Computed values

Compound & Symmetry & System & Functional & Remark & Result & experiment \\
\hline
COSe & R3m, #160 & - & rVV10 & - & single-crystal elastic constant C13 2.37 GPa; single-crystal elastic constant C33 42.83 GPa; single-crystal elastic constant C44 3.07 GPa; VRH Poisson's ratio 0.273 & - \\
OsPt$_4$Ni$_3$ & I4/mmm, #139 & - & DFT-PBEsol & - & single-crystal elastic constant C13 213.5 GPa; single-crystal elastic constant C33 365.5 GPa; single-crystal elastic constant C44 144.2 GPa; maximum local spin moment 0.495 μB; VRH Poisson's ratio 0.312; longitudinal sound velocity v$_l$ (polycrystalline) 4.906 km s⁻¹ & - \\
CsK3S2 & P-4m2 & on the lattice of CsRb3S2 & DFT (r2SCAN) & - & single-crystal elastic constant C13 4.92 GPa; single-crystal elastic constant C33 25.07 GPa; single-crystal elastic constant C44 2.70 GPa; VRH Poisson's ratio 0.305; longitudinal sound velocity v$_l$ (polycrystalline) 2.959 km s⁻¹; shear sound speed (polycrystalline) 1.567 km s⁻¹ & - \\
CoPd3 & P4/nmm & on the lattice of CoNi3 & DFT-PBEsol & - & single-crystal elastic constant C13 602.5 GPa; single-crystal elastic constant C33 829.1 GPa; single-crystal elastic constant C44 259.4 GPa; maximum local spin moment 1.460 μB; VRH Poisson's ratio 0.376; longitudinal sound velocity v$_l$ (polycrystalline) 7.915 km s⁻¹ & unstrained CoPd3 (phase not stated): ordered moment = 1.92 μB (for Co, neutron diffraction) \\
HfRuGe & P$\bar{6}$m2, #187 & - & hybrid DFT (HSE06) & - & single-crystal elastic constant C13 86.36 GPa; single-crystal elastic constant C33 297.0 GPa; single-crystal elastic constant C44 58.39 GPa; VRH Poisson's ratio 0.371; longitudinal sound velocity v$_l$ (polycrystalline) 4.725 km s⁻¹; shear sound speed (polycrystalline) 2.142 km s⁻¹ & - \\
MgB$_2$S$_4$ & I4/m, #87 & - & DFT-PBEsol & - & single-crystal elastic constant C13 9.16 GPa; single-crystal elastic constant C33 175.8 GPa; single-crystal elastic constant C44 15.81 GPa; VRH Poisson's ratio 0.228; longitudinal sound velocity v$_l$ (polycrystalline) 5.578 km s⁻¹; shear sound speed (polycrystalline) 3.312 km s⁻¹ & - \\
CoPt$_6$In & P4/mmm, #123 & - & DFT-PBEsol & not the ground state & single-crystal elastic constant C13 204.0 GPa; single-crystal elastic constant C33 312.3 GPa; single-crystal elastic constant C44 88.12 GPa; maximum local spin moment 2.070 μB; magnetocrystalline anisotropy energy (positive for an easy axis) 0.029 meV atom⁻¹; volumetric magnetocrystalline anisotropy K$_{mc}$ (positive for easy axis, negative for easy plane) 0.314 MJ/m³ & - \\
Sc$_2$AuTl & P4/mmm, #123 & - & optB88-vdW & - & single-crystal elastic constant C13 72.82 GPa; single-crystal elastic constant C33 98.79 GPa; single-crystal elastic constant C44 41.57 GPa; VRH Poisson's ratio 0.340; longitudinal sound velocity v$_l$ (polycrystalline) 3.591 km s⁻¹; shear sound speed (polycrystalline) 1.770 km s⁻¹ & - \\
VPd6In & P4/mmm & - & DFT-PBEsol & - & single-crystal elastic constant C13 153.4 GPa; single-crystal elastic constant C33 266.6 GPa; single-crystal elastic constant C44 98.34 GPa; maximum local spin moment 0.188 μB; VRH Poisson's ratio 0.316; longitudinal sound velocity v$_l$ (polycrystalline) 5.176 km s⁻¹ & - \\
Ta$_2$In & I4/mmm, #139 & - & DFT-PBEsol & - & single-crystal elastic constant C13 107.4 GPa; single-crystal elastic constant C33 217.5 GPa; single-crystal elastic constant C44 114.6 GPa; VRH Poisson's ratio 0.298 & - \\
YCo$_2$P$_2$ & I4/mmm, #139 & - & DFT (r2SCAN) & - & single-crystal elastic constant C13 95.87 GPa; single-crystal elastic constant C33 241.3 GPa; single-crystal elastic constant C44 126.4 GPa; maximum local spin moment 0.855 μB; orbital magnetic moment of the most magnetic element 0.029 μB; VRH Poisson's ratio 0.210 & - \\
BiCuO$_2$ & R$\bar{3}$m, #166 & - & GAM & - & single-crystal elastic constant C13 72.17 GPa; single-crystal elastic constant C33 174.9 GPa; single-crystal elastic constant C44 12.17 GPa; VRH Poisson's ratio 0.379; longitudinal sound velocity v$_l$ (polycrystalline) 4.158 km s⁻¹; shear sound speed (polycrystalline) 1.839 km s⁻¹ & - \\